crystal  system  functional  remark  smallest bonded Pd–Pd distance [Å]  upper end of the Pd–Pd bond-length range [Å]  palladium–tungsten bond distance to the adsorbate [Å]
pristine Pd(111)  surface Pd atom (bonded to 9 Pd, and to W of the adsorbate; 0.1 Å above the adsorbate-free surface's top heavy atom; one of 3 alike) beside the adsorbed product of the step WF6 → WF5* + F*, coverage = 0.95/nm2  r²SCAN+rVV10  the product may have lower forms  2.70  2.83  2.69